First-principles data

Co2NiSi6(11-20) surface (P-3m1), 3.8 Å thick | PBEsol | DOS within ~0.2 eV of EF: 0.503 states/eV per atom
zinc-blende gallium bismide | PBE | DOS within ~0.2 eV of EF: 0.093 states/eV per atom
PtNiAl2(100) surface (P2_1), 9.5 Å thick | PBEsol | DOS within ~0.2 eV of EF: 0.334 states/eV per atom
1T-titanium(IV) selenide, 2D sheet, number of layers: 3 | LDA | DOS within ~0.2 eV of EF: 0.294 states/eV per atom
TaNbAsP(100) surface (Imm2), 8.4 Å thick | optB88-vdW | DOS within ~0.2 eV of EF: 0.604 states/eV per atom
AuCdSn2, (10-10)-cut slab, roughly 12 angstroms thick, using the ordered phase's crystallographic axes, outermost tin atoms replaced by antimony | PBEsol (remark: doubtful) | DOS within ~0.2 eV of EF: 0.433 states/eV per atom
vanadium(IV) sulfide (P6_3/mmc), 2D sheet, 1L nanosheet | PBE+D3(BJ) | DOS within ~0.2 eV of EF: 0.342 states/eV per atom | spin polarisation in the vicinity of the Fermi level: -8.47 % | largest on-site spin moment: 0.868 μ_B
Ni2Cu5(001) surface (C2/m), 14.9 Å thick | WC | DOS within ~0.2 eV of EF: 0.643 states/eV per atom